{"formula": "cubic (3C) SiC with gallium doping of 10^17 cm⁻³, grown at 2000 °C and anion share 1", "xc": "VASP (PBEsol)", "common logarithm of the number of holes per cubic centimeter": 16.95, "base-10 logarithm of the compensating charge per cubic centimeter": 15.27, "μ − μ_sat [eV]": -1.08}